Calculated properties

We ran G0W0@ωB97X-D3(BJ)//ωB97X-D3(BJ) on gaseous NiO(OH) (name: hydroxooxonickel) (remark: not checked against measurements) and found that its ionisation energy of occupied level 19, counted from the highest, degenerate levels grouped is 27.7 eV and its ionisation energy of occupied level 20, counted from the highest, degenerate levels grouped is 30.2 eV. We ran G0W0@ωB97X-D3(BJ)//ωB97X-D3(BJ) on gaseous Rh(CO)(PMe3) (name: carbonyl(trimethylphosphine)rhodium) (remark: not checked against measurements) and found that its ionisation energy of occupied level 19, counted from the highest, degenerate levels grouped is 24.7 eV and its ionisation energy of occupied level 20, counted from the highest, degenerate levels grouped is 34.0 eV. We ran G0W0@ωB97X-D3(BJ)//ωB97X-D3(BJ) on gaseous Ti(tBu)(OMe)3 (name: (tert-butyl)trimethoxotitanium) (remark: not checked against measurements) and found that its ionisation energy of occupied level 19, counted from the highest, degenerate levels grouped is 24.6 eV and its ionisation energy of occupied level 20, counted from the highest, degenerate levels grouped is 30.0 eV. We ran G0W0@ωB97X-D3(BJ)//ωB97X-D3(BJ) on gaseous MnEt(CO)4 (name: tetracarbonyl(ethyl)manganese) (remark: not checked against measurements) and found that its ionisation energy of occupied level 19, counted from the highest, degenerate levels grouped is 19.5 eV, its ionisation energy of occupied level 20, counted from the highest, degenerate levels grouped is 20.2 eV, its ionisation energy of occupied level 21, counted from the highest, degenerate levels grouped is 24.6 eV and its ionisation energy of occupied level 22, counted from the highest, degenerate levels grouped is 34.7 eV. When gaseous MnO(OH)2 (name: dihydroxooxomanganese) is calculated with G0W0@ωB97X-D3(BJ)//ωB97X-D3(BJ) (remark: not checked against measurements), the ionisation energy of occupied level 19, counted from the highest, degenerate levels grouped is 17.5 eV, the ionisation energy of occupied level 20, counted from the highest, degenerate levels grouped is 28.8 eV and the ionisation energy of occupied level 21, counted from the highest, degenerate levels grouped is 30.8 eV. When gaseous n-C4F9 (name: nonafluorobutyl radical) is calculated with G0W0@ωB97X-D3(BJ)//ωB97X-D3(BJ) (remark: not checked against measurements), the ionisation energy of occupied level 19, counted from the highest, degenerate levels grouped is 23.9 eV, the ionisation energy of occupied level 20, counted from the highest, degenerate levels grouped is 25.8 eV, the ionisation energy of occupied level 21, counted from the highest, degenerate levels grouped is 27.1 eV, the ionisation energy of occupied level 22, counted from the highest, degenerate levels grouped is 39.1 eV, the ionisation energy of occupied level 23, counted from the highest, degenerate levels grouped is 40.4 eV and the ionisation energy of occupied level 25, counted from the highest, degenerate levels grouped is 41.1 eV. We ran G0W0@ωB97X-D3(BJ)//ωB97X-D3(BJ) on gaseous WF6(PMe3) (name: hexafluoro(trimethylphosphine)tungsten) (remark: not checked against measurements) and found that its ionisation energy of occupied level 19, counted from the highest, degenerate levels grouped is 17.6 eV, its ionisation energy of occupied level 20, counted from the highest, degenerate levels grouped is 19.2 eV, its ionisation energy of occupied level 21, counted from the highest, degenerate levels grouped is 23.6 eV, its ionisation energy of occupied level 22, counted from the highest, degenerate levels grouped is 25.6 eV, its ionisation energy of occupied level 23, counted from the highest, degenerate levels grouped is 35.7 eV and its ionisation energy of occupied level 24, counted from the highest, degenerate levels grouped is 36.6 eV. We ran G0W0@ωB97X-D3(BJ)//ωB97X-D3(BJ) on gaseous RuF3(OH) (name: trifluoro(hydroxo)ruthenium) (remark: not checked against measurements; a ground state's spin is unsure) and found that its ionisation energy of occupied level 19, counted from the highest, degenerate levels grouped is 19.1 eV, its ionisation energy of occupied level 20, counted from the highest, degenerate levels grouped is 31.4 eV, its ionisation energy of occupied level 21, counted from the highest, degenerate levels grouped is 32.2 eV, its ionisation energy of occupied level 22, counted from the highest, degenerate levels grouped is 35.6 eV and its ionisation energy of occupied level 23, counted from the highest, degenerate levels grouped is 36.4 eV. We ran G0W0@ωB97X-D3(BJ)//ωB97X-D3(BJ) on gaseous Fe(CO)3(SMe2) (name: tricarbonyl(dimethyl sulfide)iron) (remark: not checked against measurements; a ground state's spin is unsure) and found that its ionisation energy of occupied level 19, counted from the highest, degenerate levels grouped is 15.6 eV, its ionisation energy of occupied level 20, counted from the highest, degenerate levels grouped is 16.2 eV, its ionisation energy of occupied level 21, counted from the highest, degenerate levels grouped is 16.3 eV, its ionisation energy of occupied level 22, counted from the highest, degenerate levels grouped is 18.1 eV, its ionisation energy of occupied level 23, counted from the highest, degenerate levels grouped is 18.5 eV and its ionisation energy of occupied level 24, counted from the highest, degenerate levels grouped is 20.7 eV. When gaseous SiH2(OtBu) (name: (tert-butoxo)dihydridosilicon) is calculated with G0W0@ωB97X-D3(BJ)//ωB97X-D3(BJ) (remark: not checked against measurements), the ionisation energy of occupied level 19, counted from the highest, degenerate levels grouped is 31.0 eV. When gaseous WOCl4(SMe2) (name: tetrachloro(dimethyl sulfide)oxotungsten) is calculated with G0W0@ωB97X-D3(BJ)//ωB97X-D3(BJ) (remark: not checked against measurements), the ionisation energy of occupied level 19, counted from the highest, degenerate levels grouped is 20.5 eV, the ionisation energy of occupied level 20, counted from the highest, degenerate levels grouped is 23.6 eV, the ionisation energy of occupied level 21, counted from the highest, degenerate levels grouped is 24.7 eV, the ionisation energy of occupied level 22, counted from the highest, degenerate levels grouped is 25.3 eV, the ionisation energy of occupied level 23, counted from the highest, degenerate levels grouped is 25.9 eV and the ionisation energy of occupied level 24, counted from the highest, degenerate levels grouped is 29.2 eV. We ran G0W0@ωB97X-D3(BJ)//ωB97X-D3(BJ) on gaseous WO2(NMe2)2 (name: bis(dimethylamido)dioxotungsten) (remark: not checked against measurements) and found that its ionisation energy of occupied level 19, counted from the highest, degenerate levels grouped is 27.5 eV, its ionisation energy of occupied level 20, counted from the highest, degenerate levels grouped is 27.8 eV and its ionisation energy of occupied level 21, counted from the highest, degenerate levels grouped is 28.0 eV. When gaseous NbCl5(thf) (name: pentachloro(tetrahydrofuran)niobium) is calculated with G0W0@ωB97X-D3(BJ)//ωB97X-D3(BJ) (remark: not checked against measurements), the ionisation energy of occupied level 19, counted from the highest, degenerate levels grouped is 16.1 eV, the ionisation energy of occupied level 20, counted from the highest, degenerate levels grouped is 18.1 eV, the ionisation energy of occupied level 21, counted from the highest, degenerate levels grouped is 18.2 eV, the ionisation energy of occupied level 22, counted from the highest, degenerate levels grouped is 20.8 eV, the ionisation energy of occupied level 23, counted from the highest, degenerate levels grouped is 20.8 eV and the ionisation energy of occupied level 24, counted from the highest, degenerate levels grouped is 24.3 eV. We ran G0W0@ωB97X-D3(BJ)//ωB97X-D3(BJ) on gaseous Cr(CO)5(SMe2) (name: pentacarbonyl(dimethyl sulfide)chromium) (remark: not checked against measurements) and found that its ionisation energy of occupied level 19, counted from the highest, degenerate levels grouped is 18.5 eV, its ionisation energy of occupied level 20, counted from the highest, degenerate levels grouped is 19.1 eV, its ionisation energy of occupied level 21, counted from the highest, degenerate levels grouped is 20.6 eV, its ionisation energy of occupied level 22, counted from the highest, degenerate levels grouped is 23.6 eV, its ionisation energy of occupied level 23, counted from the highest, degenerate levels grouped is 25.9 eV and its ionisation energy of occupied level 24, counted from the highest, degenerate levels grouped is 34.2 eV. When gaseous Pd(OAc) (name: (acetato)palladium) is calculated with G0W0@ωB97X-D3(BJ)//ωB97X-D3(BJ) (remark: not checked against measurements), the ionisation energy of occupied level 19, counted from the highest, degenerate levels grouped is 23.8 eV, the ionisation energy of occupied level 20, counted from the highest, degenerate levels grouped is 29.6 eV and the ionisation energy of occupied level 21, counted from the highest, degenerate levels grouped is 32.6 eV. When gaseous Co(CO)2(NO)(NMe3) (name: dicarbonyl(nitrosyl)(trimethylamine)cobalt) is calculated with G0W0@ωB97X-D3(BJ)//ωB97X-D3(BJ) (remark: not checked against measurements; spin-contaminated), the ionisation energy of occupied level 19, counted from the highest, degenerate levels grouped is 15.7 eV, the ionisation energy of occupied level 20, counted from the highest, degenerate levels grouped is 16.3 eV, the ionisation energy of occupied level 21, counted from the highest, degenerate levels grouped is 16.8 eV, the ionisation energy of occupied level 22, counted from the highest, degenerate levels grouped is 17.3 eV, the ionisation energy of occupied level 23, counted from the highest, degenerate levels grouped is 18.8 eV and the ionisation energy of occupied level 24, counted from the highest, degenerate levels grouped is 19.0 eV.